Computed values

crystal & space group & theory & E_surf [J/m^2] \\
\hline
Cu4SiP11 (110) surface & P-4 & DFT-r2SCAN & 0.82 \\